Computed values

## densified non-crystalline SiO2, one NO molecule, guest stationary in the most stable position of one cell, its centre 2.51 Å from the nearest atom of the empty glass, nearest guest–host pair N–O at 2.57 Å
r2SCAN+rVV10 results
remark: the glass is a bond-switching model; the search can miss sites where the gas takes an electron or reacts
rigid-host harmonic ω_max of the guest: 1960 cm⁻¹
2nd highest harmonic frequency of the guest (host atoms fixed): 260 cm⁻¹
harmonic wavenumber ν̃ of the 3rd highest guest mode in a rigid glass matrix: 220 cm⁻¹
4th highest harmonic frequency of the guest (host atoms fixed): 180 cm⁻¹
5th highest harmonic frequency of the guest (host atoms fixed): 90 cm⁻¹
6th highest harmonic frequency of the guest (host atoms fixed): 90 cm⁻¹

## Si27C18O45H54 supercell representing low-k OSG (SiCOH) with 2 terminal methyls per 3 Si, one HCl molecule, guest stationary in the most stable position of one cell, its centre 2.73 Å from the nearest atom of the empty glass, nearest guest–host pair H–O at 1.92 Å
r2SCAN+rVV10 results
remark: the glass is a bond-switching model
rigid-host harmonic ω_max of the guest: 2670 cm⁻¹
2nd highest harmonic frequency of the guest (host atoms fixed): 460 cm⁻¹
harmonic wavenumber ν̃ of the 3rd highest guest mode in a rigid glass matrix: 420 cm⁻¹
4th highest harmonic frequency of the guest (host atoms fixed): 100 cm⁻¹
5th highest harmonic frequency of the guest (host atoms fixed): 90 cm⁻¹
6th highest harmonic frequency of the guest (host atoms fixed): 70 cm⁻¹